Computed values

hydrogen interstitial (H_i) in a-In-Ga-Mg-O with In:Ga:Mg = 1:1:1, charge -1, with H bonded to In at 1.79 Å, Mg at 2.06 Å, and 2.46 Å from the nearest O
functional: DFT (r2SCAN)
remark: a learned potential made the glass; this method's wavenumbers just missed their lab check
highest harmonic wavenumber of H: 1591 1/cm
H Bader charge: -0.49 e

step Mo(OH)Cl4* + H* → MoCl4* + H2O* on Mo5Si3(110) with Si termination
functional: harmonic transition-state theory on r2SCAN+rVV10//rev-vdW-DF2
remark: the same calculation in rev-vdW-DF2 missed its lab check on barriers; the barrier may be far too high, as the path may not begin at the reactant's lowest pose; only an estimate, as no saddle converged; further bonds break past the saddle
log10 k_fwd (s⁻¹ per site, unit coverages) at 200 °C: -6.6
log10 k_fwd (s⁻¹ per site, unit coverages) at 300 °C: -2.8
log10 k_fwd (s⁻¹ per site, unit coverages) at 400 °C: -0.2

H_i defect in amorphous Sn-Zn oxide, cation ratio Sn:Zn = 2:1, charge +1, as a hydroxyl whose O is bonded to Zn at 1.96 Å, Sn at 2.06 Å, with the next O 1.84 Å from H
functional: DFT (r2SCAN)
remark: a learned potential made the glass; this method's wavenumbers just missed their lab check
harmonic O–H bond-stretching wavenumber: 3310 1/cm
length of the O–H bond: 0.986 Å
H Bader charge: 0.63 e

the reaction Ru(EtCp)(dmpd)* → Ru(EtCp)* + dmpd* on Ru(0001) precovered with 7.5 CO per nm², 1.59 nm² cell, dmpd: 2,4-dimethylpentadienyl
functional: optB88-vdW//rev-vdW-DF2
remark: the same calculation in rev-vdW-DF2 missed its lab check on clean surfaces' barriers; the barrier may be too high, as the path starts above the reactants' lowest state; DFT didn't follow the whole path
activation barrier relative to the adsorbed reactant: 1.86 eV